Calculated properties

1. Fe10B3 [C2/c, #15]: r2SCAN energy of formation -0.11 eV/atom
2. Mn4TaS8 [P1, #1]: r2SCAN energy of formation -0.95 eV/atom
3. KMnBe3As3 [P4mm, #99]: r2SCAN energy of formation -0.38 eV/atom
4. Li11O2Br7 [I4/mmm, #139]: PBE energy of formation -1.63 eV/atom
5. Ta3Co3B2P [P-62m, #189]: r2SCAN energy of formation -0.62 eV/atom
6. IrAsTe [Pca21, #29]: r2SCAN energy of formation -0.50 eV/atom
7. CdI2-type cobalt(II) iodide: r2SCAN+U energy of formation -0.30 eV/atom; vs experimental value: formation enthalpy = -88.7 kJ/mol (298 K)
8. FrFeMo2O8 [P-3]: r2SCAN+U energy of formation -1.98 eV/atom
9. RbAgF6 [R-3, #148]: r2SCAN energy of formation -1.52 eV/atom
10. Lu2CoAl2 [Immm]: PBE energy of formation -0.35 eV/atom
11. NaLiBa2F6 [Cmc21, #36]: r2SCAN energy of formation -3.62 eV/atom
12. Ca2CuFeN2 [P42/mcm]: HSE06 energy of formation -0.61 eV/atom
13. HfMn3Rh4 [Im-3m]: r2SCAN energy of formation -0.66 eV/atom
14. MgPtO3 [R3c, #161]: vdW-DF-cx energy of formation -1.49 eV/atom
15. beta-NaFeO2-type zinc germanium nitride: PBE energy of formation -0.16 eV/atom
16. NaEuAu3P2 [R-3m]: r2SCAN energy of formation -0.58 eV/atom